Calculated properties

PBEsol run on Cu at the hcp Ru Σ7(0001) twist boundary, number of solute atoms per unit GB area = 0.75 nm⁻² (remark: the same calculation in r2SCAN missed its lab check) finished: segregation energy at the most favorable segregation site, referenced to the lowest-energy bulk Ru site (negative means segregation is favorable) = -0.58 eV
rev-vdW-DF2 run on 2-atom Mg cluster on H-passivated Si(111) with one H per surface Si atom, lowest-energy structure found, unreacted with the surface (remark: the same calculation in r2SCAN+rVV10 missed its lab check) finished: average adatom–adatom binding energy per atom of the cluster, isolated-adatom reference (positive = attractive) = 0.06 eV, dissociation energy for loss of one atom as an isolated adatom = 0.11 eV, energy per atom relative to the bulk metal = 1.18 eV, average energy per atom needed to remove all atoms of the cluster from the surface to vacuum as free atoms = 0.20 eV
HSE06 on r2SCAN geometries run on a-InGaZnO4 (cooling rate 270 K/ps), O atom (bonded to 3 In and 1 Ga; to 2 In and 1 Ga without the defect; 2.85 Å from the defect) at an O vacancy holding two H (charge 0; as two H on metals; the missing O was bonded to 1 In, 1 Ga and 2 Zn; nearest metals Ga at 1.9 Å, Zn at 2.1 Å, Zn at 3.1 Å, In at 3.3 Å and In at 3.4 Å) (remark: such values missed their lab check; a learned potential made the glass; includes a lasting rearrangement of the glass; the sign means little, as η is near 1) finished: ¹⁷O quadrupolar coupling constant C_Q = 3.40 MHz
RPBE//rev-vdW-DF2 run on SiSiSi* → Si2* + Si* on Ir(111) (remark: an adsorbate's atoms are at most weakly bonded to each other; the barrier may be too low, as DFT didn't follow the whole path; a reactant or product has no intact minimum) finished: activation energy from the adsorbed reactant = 0.39 eV
rev-vdW-DF2 run on Al(CH3CH(CH2)CH3)Br* → Al(CH3CH(CH2)CH3)* + Br* on Al-terminated Al3Ti(110) (remark: this method missed its lab check; the top lies below the separated reactants or products) finished: activation energy from the adsorbed reactant = 0.15 eV
rev-vdW-DF2 run on RhF6 as a crystalline solid, molecular crystal, space group Pnma, 4 formula units per primitive cell, hypothetical packing copied from the Ir analogue finished: Rh-F bond length (avg.) = 1.852 Å, min. intermol. F-F dist. = 2.93 Å, shortest intermolecular d(Rh···F) = 3.61 Å
a collision-limit estimate on CCSD(T)//PBE0-D3(BJ) run on gas-phase reaction InH2(OEt) → InH2 + OEt (remark: not checked against measurements) finished: log₁₀ of the upper-bound high-pressure-limit rate coefficient in s⁻¹ at 200 °C = -18.7, log₁₀ of the upper-bound high-pressure-limit rate coefficient in s⁻¹ at 300 °C = -12.3, log₁₀ of the upper-bound high-pressure-limit rate coefficient in s⁻¹ at 400 °C = -7.7
DD-PBE0 run on two H trapped at one O vacancy in amorphous In–Ga–Zn–O with an In:Ga:Zn cation ratio of 2:1:3, site-averaged, Fermi level at the conduction band minimum (n-type limit), ½O2 and ½H2 references (remark: a learned potential made the glass; not checked against measurements) finished: E_form, charge state +2 = 2.96 eV, E_form, charge state 0 = 3.74 eV
HSE06 ΔSCF on r2SCAN+rVV10 geometries run on amorphous Si3N4 bearing 4.3 NH2 groups and 4.3 NH groups per square nanometer, Ta atom (bonded to 5 Cl, and to N of the surface) of intact adsorbed TaCl5, surface concentration Γ = 0.86 nm⁻² (remark: its lab check passed, but had no case like this; one small patch, and a learned potential made the glass; the surface is metastable, as it has a lower form; its calibration, in a metal, may not carry over; a bond of the surface opens; less sure, as electrons probably drifted into a level that the hole pulls down; less sure for a transition metal in a compound) finished: Ta 4f7/2 XPS binding energy referred to the vacuum level of the surface before adsorption and calibrated to a single measured peak = 30.46 eV
RPBE + dilute-defect thermodynamics run on Al3Zr4 (P6/mmm), Al-on-Zr antisite defect, site symmetry 6mm, multiplicity 2 (remark: not checked against measurements) finished: apparent activation energy of defect formation at 300 °C in the perfectly stoichiometric compound = 1.46 eV, effective formation energy at 300 °C with 0.2 at.% excess Al = 0.04 eV, effective formation energy at 300 °C with 0.2 at.% excess Zr = 2.88 eV
r2SCAN run on SiC (silicon carbide) (P63mc), 4H polytype, under negative hydrostatic pressure finished: elastic strain energy per atom at an average linear strain of 12% = 675.2 meV atom⁻¹, elastic strain energy per atom at an average linear strain of 14% = 869.2 meV atom⁻¹, elastic strain energy per atom at an average linear strain of 16% = 1073.5 meV atom⁻¹, elastic strain energy per atom at an average linear strain of 18% = 1284.9 meV atom⁻¹
r2SCAN+rVV10 run on TiN(100) (clean surface), reaction Ru(PhEt)(Et-chd) → Ru(PhEt)* + Et-chd* (Ru(PhEt)(Et-chd) = (1-ethyl-1,4-cyclohexadiene)(ethylbenzene)ruthenium), supercell area of 1.16 nm² (remark: this method missed its lab check on barriers; a lower path may exist; a lower, reacted state exists; crowded by its periodic images; other bonds change too; the saddle may be that of another motion) finished: activation energy E_a referenced to the adsorbed state = 1.35 eV
RPBE + Boltzmann transport with electron-phonon scattering run on AgHf2 (I4/mmm) (remark: the same calculation in r2SCAN missed its lab check on Hall coefficients for a constant mean free path) finished: ordinary R_H at 295 K (H ∥ a, low-field limit, negative if electron-like) = 9.34 ×10⁻¹⁰ m³/C, R_H (ordinary, B → 0, B ∥ c, T = 295 K, negative if electron-like) = 3.73 ×10⁻¹⁰ m³/C, directional mean of the ordinary Hall coefficient for ω_cτ ≪ 1 at 295 K (R_H < 0 for electrons) = 7.47 ×10⁻¹⁰ m³/C, lattice-scattering-limited Hall mobility at 295 K based on averages over directions = 37 cm²/(V s)
RPBE//rev-vdW-DF2 run on SiCl2N(CH3)2* on Si-terminated NiSi2(111) (remark: the same calculation in rev-vdW-DF2 missed its lab check) finished: ΔE_form against gas-phase CH4, NH3, SiH4, HCl and H2 = 0.47 eV
r2SCAN+rVV10 run on amorphous HfO2 with 6.7 OH/nm², reaction Hf(NMe2)4 → HfC8H24N4(H)* (in which the surface's O-H bond parts, with what it took from the surface in brackets; Hf(NMe2)4 = tetrakis(dimethylamido)hafnium) at a full inhibitor layer of iodoethane (bound by EtI → C2H5* + I*; 1.7 per nm²), less one molecule per cell,, supercell area of 1.19 nm² (remark: not checked against measurements; one patch of a glass that a learned potential made) finished: adsorbed-product state energy with respect to the isolated reactants = -2.35 eV
r2SCAN+rVV10 run on Re(0001) with 5.7 Cl per nm² on its terrace, etch step *ReCl2 + *Cl → ReCl3(g) (the Re is an adatom, and takes Cl from the terrace), 1.05 nm² cell (remark: not checked against measurements; the open-shell product is less sure) finished: reaction energy including product desorption = 5.61 eV, E_des of the gaseous product = 4.97 eV, energy cost of releasing the gaseous product from its lowest adsorbed form found = 5.02 eV
PBEsol run on AlPd (P213), random distribution of Al on the Pd sublattice, 12% of Pd sites, equivalent to 6.2 per 100 total lattice sites finished: typical spacing from one palladium atom to the closest other palladium atom = 2.96 Å, typical nearest-neighbor distance from Pd to Al = 2.52 Å, typical spacing from one aluminum atom to the closest other aluminum atom = 2.74 Å
r2SCAN+rVV10 run on trigonal tellurium (P3121), substitutional P atom finished: Bader charge of the P atom in charge state -1 = -0.26 e
RPBE on r2SCAN geometries run on CoSi2 (cobalt disilicide) (Fm-3m), Au impurity, chemical-potential range limited by precipitation of the pure elements or by vacancies forming spontaneously, without other compounds as competing phases (remark: not checked against measurements; a lower, disordered structure isn't counted; this route is in doubt) finished: equilibrium interstitial diffusion activation energy Q in the Co-rich limit, measured from its lowest-energy site = 2.81 eV, equilibrium interstitial diffusion activation energy Q in the Si-rich limit, measured from its lowest-energy site = 3.63 eV
HSE06 run on Al adsorbed on free-standing single-layer 2H-MoSe2 (remark: such sites, shapes and spins missed their lab check) finished: total magnetic moment (spin only) in charge state +1 = 0.0 Bohr magnetons, nearest-neighbor Al–Se distance in charge state +1 = 2.74 Å, height of the Al atom above the outermost atomic plane (q = +1) = 1.93 Å, Bader charge on Al (q = +1) = 0.90 e, total magnetic moment (spin only) in charge state 0 = 1 Bohr magnetons, nearest-neighbor Al–Se distance in charge state 0 = 2.68 Å
rev-vdW-DF2//r2SCAN+rVV10 run on RuCp2 adsorbed on hydroxylated α-Al2O3(0001), with 15.3 bridging OH per nm², molecular adsorbate, areal density 0.73 nm⁻² (remark: not checked against measurements) finished: ΔE_ads (negative means binding) = -0.70 eV
RPBE ΔSCF on r2SCAN+rVV10 geometries run on clean W(110), Cl atom (in Cl3MoO; bonded to Mo, and to W of the surface) of the adsorbed product of the step MoOCl4 → MoOCl3* + Cl*, surface concentration Γ = 0.88 nm⁻² (remark: its lab check passed, but had no case like this; not fully relaxed in its magnetic state; the product may have lower forms) finished: Cl 2p3/2 core-level binding energy relative to E_F (calibrated against one experimental peak) = 198.74 eV
harmonic transition-state theory on RPBE//rev-vdW-DF2 run on reaction Al(CH2CHCH2)(N(CH3)2)2* → Al(CH2CHCH2)(N(CH3)2)* + N(CH3)2* on Al/Rh-terminated RhAl(110) finished: base-10 logarithm of the forward reaction rate constant in s⁻¹ at 200 °C = 6.7, base-10 logarithm of the forward reaction rate constant in s⁻¹ at 300 °C = 8.0, base-10 logarithm of the forward reaction rate constant in s⁻¹ at 400 °C = 9.0, log10 of the reverse rate coefficient in s⁻¹ per surface site at 300 °C, for unit coverages of the reacting species = 8.1, reactive sticking coefficient at 300 °C (log10) = -4.8
r2SCAN+rVV10//rev-vdW-DF2 run on TiBr4 on Si-terminated C54 TiSi2(111) with 10.3 preadsorbed Cl atoms per nm², A = 1.36 nm² (remark: the same calculation in rev-vdW-DF2 missed its lab check on clean surfaces; the surface itself rearranges; the layer rearranges into a lower form than its reference; it may split as it lands; an adsorbed state may be short-lived; the layer has a lower arrangement that the search missed; may include a further rebuilding of the surface; it binds differently on the clean surface) finished: weakening of adsorption relative to the clean surface (positive if weaker) = 0.54 eV
HSE06-D3(BJ)//r2SCAN+rVV10 run on bulk MgCl2 (R-3m), etch reaction MgCl2(s) + H2(g) → MgHCl(g) + HCl(g) (remark: only r2SCAN+rVV10 has a lab check's verdict) finished: total reaction energy per atom removed = 4.56 eV
HSE06 run on IrNb (Pmma), r²SCAN geometry, b < c < a setting finished: G/A (ballistic) across (111) = 0.972 ×10¹⁵ S/m²
r2SCAN with semicore states run on non-crystalline In–Ga–Zn oxide with [In]:[Ga]:[Zn] = 1:1:2, O atom (bonded to 1 In, 1 Ga and 2 Zn at 1.91 to 2.15 Å) (the higher in coupling of 2 such), quenched sample no. 4, free of defects (remark: such values missed their lab check; a learned potential made the glass) finished: ¹⁷O quadrupolar coupling constant C_Q = 2.45 MHz
a collision-limit estimate on r2SCAN-D4//PBE0-D3(BJ) with Lindemann falloff run on gas-phase reaction Ru(dmbd)(CO)3 → Ru(dmbd)(CO)2 + CO, dmbd: 2,3-dimethylbutadiene (remark: not checked against measurements) finished: upper bound on the rate constant as log10(k/s⁻¹), 300 °C, 100 Pa N2 = 1.7
rev-vdW-DF2//r2SCAN+rVV10 run on atomic N adsorbed on hydroxylated bixbyite In2O3(111), with 3.4 bridging OH per nm², at an adsorbate coverage of 0.56 per square nanometre (remark: not checked against measurements; the gap nearly closes, so it's sensitive to the cell and method; a bond of the surface opens) finished: ΔE_ads (negative means binding) = -2.39 eV, adsorption energy referenced to half a gas-phase N2 molecule = 2.76 eV
RPBE ΔSCF on r2SCAN+rVV10 geometries run on clean Cu(111), Mg atom (bonded to 4 C, and to 4 Cu of the surface) of intact adsorbed MgCp2, surface concentration Γ = 1.14 nm⁻² (remark: its lab check passed, but had no case like this; partly dissociated, with a bond stretched by over 18%; its calibration, in a metal, may not carry over; at best metastable, as a reacted form is lower) finished: Mg 2p3/2 core-level binding energy relative to E_F (calibrated against one experimental peak) = 50.01 eV
optB88-vdW//rev-vdW-DF2 run on CH2C(CH)OH* → CH2C(CH)O* + H* on Pt(111) (remark: not checked against measurements) finished: reaction energy at infinite separation of the adsorbed species = 0.26 eV
r2SCAN+rVV10 run on wurtzite AlN with B on 16.7% of the cation sites, (0001) film at -2% biaxial strain, one quasi-random Al40B8N48 cell, single domain (remark: not checked against measurements; linear only in small strains) finished: e31 = -0.57 C m⁻², e15 = -0.38 C m⁻², clamped-film piezoelectric coefficient e31,f = -0.25 C m⁻²